Sc₈Ge₃SeS₄ [R3̄m, #166] by r2SCAN -> plasma frequency 3.74 eV, rms Fermi velocity 6.57 ×10⁵ m/s, resistivity times mean free path 23.3 ×10⁻¹⁶ Ω m²
NiRh₂Ir₉ [P4/mmm, #123] by r2SCAN -> plasma frequency 6.91 eV, rms Fermi velocity 4.97 ×10⁵ m/s, resistivity times mean free path 5.65 ×10⁻¹⁶ Ω m², lowest plasma frequency 6.08 eV, highest plasma frequency 7.28 eV, resistivity times mean free path along best axis 5.11 ×10⁻¹⁶ Ω m²
SrPdPtAl₅ [Imm2, #44] by r2SCAN -> plasma frequency 4.87 eV, rms Fermi velocity 7.67 ×10⁵ m/s, resistivity times mean free path 17.4 ×10⁻¹⁶ Ω m², lowest plasma frequency 4.32 eV, highest plasma frequency 5.53 eV, resistivity times mean free path along best axis 14.0 ×10⁻¹⁶ Ω m²
MgCu₄Zn₈ [I4/mmm, #139] by r2SCAN -> plasma frequency 5.04 eV, rms Fermi velocity 8.78 ×10⁵ m/s, resistivity times mean free path 18.9 ×10⁻¹⁶ Ω m², lowest plasma frequency 5.02 eV, highest plasma frequency 5.04 eV, resistivity times mean free path along best axis 18.7 ×10⁻¹⁶ Ω m²
SrRh₂Ga₃ [Cmcm, #63] by r2SCAN -> plasma frequency 3.60 eV, rms Fermi velocity 5.02 ×10⁵ m/s, resistivity times mean free path 20.4 ×10⁻¹⁶ Ω m², lowest plasma frequency 3.26 eV, highest plasma frequency 3.92 eV, resistivity times mean free path along best axis 17.6 ×10⁻¹⁶ Ω m²
TiIrP [Pnma] by r2SCAN -> plasma frequency 1.52 eV, rms Fermi velocity 2.48 ×10⁵ m/s, resistivity times mean free path 56.7 ×10⁻¹⁶ Ω m², lowest plasma frequency 1.19 eV, highest plasma frequency 1.76 eV, resistivity times mean free path along best axis 46.6 ×10⁻¹⁶ Ω m²
SnP₄ [P2₁/c, #14] by r2SCAN -> plasma frequency 1.38 eV, rms Fermi velocity 2.90 ×10⁵ m/s, resistivity times mean free path 87.4 ×10⁻¹⁶ Ω m², lowest plasma frequency 1.01 eV, highest plasma frequency 1.67 eV, resistivity times mean free path along best axis 68.6 ×10⁻¹⁶ Ω m²
BaPdAuIn₂ [P4/nmm, #129] by r2SCAN -> plasma frequency 4.34 eV, rms Fermi velocity 6.41 ×10⁵ m/s, resistivity times mean free path 17.4 ×10⁻¹⁶ Ω m², lowest plasma frequency 3.10 eV, highest plasma frequency 4.84 eV, resistivity times mean free path along best axis 13.9 ×10⁻¹⁶ Ω m²